r2SCAN ΔSCF on r2SCAN+rVV10 geometries run on clean (0001) face of Al2O3 in the alpha phase, surface Al atom (bonded to 3 O, and to Cl of the adsorbate; 0.5 Å above the adsorbate-free surface's top heavy atom) beside reacted GeCl4 (split into Cl3Ge (on Al and O) and Cl (on Al)), surface coverage 0.73 nm⁻² (remark: its lab check passed, but had no case like this; its calibration, in a metal, may not carry over; other products may be lower) finished: Al 2p3/2 binding energy (referenced to the vacuum level of the adsorbate-free surface, calibrated to one measured line) = 77.85 eV